Computed values

We ran RPBE on rescaled r2SCAN geometries on an extra Ar atom in amorphous MoN (in one cell, at the most stable site, with nearby atoms N 2.65, N 2.68, N 2.74, Mo 2.77, Mo 2.84, Mo 2.85, N 2.94, Mo 2.97, N 3.00, Mo 3.23, Mo 3.25, Mo 3.32, Mo 3.33, Mo 3.43, Mo 3.46 Å away, without zero-point energy) (remark: not checked against measurements; the glass itself settled at a site, which makes this unsure; a site's energy may be too low, if the glass itself settled; a most stable site has a host atom moved to another place, and a lower one may have been missed; a learned potential made the glass) and found that its solution energy at the most stable site (per atom, from Ar gas) is 3.93 eV. We ran DFT (r2SCAN) on an added helium atom in amorphous Ta36Si14N50 (in one cell, at the most stable site, with nearby atoms N 2.31, Ta 2.34, N 2.35, N 2.44, N 2.45, Ta 2.73 Å away, without zero-point energy) (remark: not checked against measurements; the glass itself settled at a site, which makes this unsure; a most stable site has a host atom moved to another place, and a lower one may have been missed; a learned potential made the glass) and found that its solution energy at the most stable site (per atom, from He gas) is 0.82 eV. We ran RPBE on rescaled r2SCAN geometries on an added chlorine atom in amorphous TiN (mean over cells, without zero-point energy) (remark: not checked against measurements; the glass itself settled at a site, which makes this unsure; a most stable site has a host atom moved to another place, and a lower one may have been missed; a site's energy may be too low, if the glass itself settled; a learned potential made the glass) and found that its solution energy at the most stable site (per atom, from Cl2 gas) is -1.23 eV. We ran PBEsol on rescaled r2SCAN geometries on an added oxygen atom in amorphous Ni60Nb40 (in one cell, at the most stable site, with nearby atoms Nb 2.07, Nb 2.07, Nb 2.10, Nb 2.27, Nb 2.45 Å away, without zero-point energy) (remark: not checked against measurements; a learned potential made the glass) and found that its solution energy at the most stable site (per atom, from triplet O2 gas) is -3.60 eV. We ran DFT (r2SCAN) on an added oxygen atom in amorphous Ti35Si22N43 (in one cell, at the most stable site, with nearby atoms Si 1.63, Ti 2.02, Ti 2.14 Å away, without zero-point energy) (remark: not checked against measurements; a most stable site has a host atom moved to another place, and a lower one may have been missed; a learned potential made the glass) and found that its solution energy at the most stable site (per atom, from triplet O2 gas) is -4.55 eV. We ran RPBE on rescaled r2SCAN geometries on an added oxygen atom in amorphous TiB2 (mean over cells, without zero-point energy) (remark: not checked against measurements; the glass itself settled at a site, which makes this unsure; a most stable site has a host atom moved to another place, and a lower one may have been missed; a learned potential made the glass) and found that its solution energy at the most stable site (per atom, from triplet O2 gas) is -3.17 eV. When an extra B atom in amorphous Ti35Al15N50 (mean over cells, without zero-point energy) is calculated with RPBE on rescaled r2SCAN geometries (remark: not checked against measurements; the glass itself settled at a site, which makes this unsure; a most stable site has a host atom moved to another place, and a lower one may have been missed; a site's energy may be too low, if the glass itself settled; a cell of the glass isn't fully settled; a learned potential made the glass), the solution energy at the most stable site (per atom, from α-rhombohedral B) is -0.46 eV.